First-principles data

amorphous InGaZnO4 of low density (5.24 g/cm³), In atom (bonded to 5 O; 2.74 Å from the defect) at interstitial H (charge +1; as a hydroxyl; nearest metals Zn at 2.6 Å, In at 2.6 Å, In at 2.7 Å, Zn at 2.9 Å and Zn at 3.1 Å) by r²SCAN (remark: not checked against measurements; a learned potential made the glass; without the cell's charged background, about 0.2 eV higher per unit of positive charge; with the core hole its sign may differ) -> initial-state contribution to the In 1s binding energy shift from the average over In atoms in the defect-free film 0.58 eV, initial-state contribution to the In 1s binding energy shift, referenced to the same atom with no defect present 0.52 eV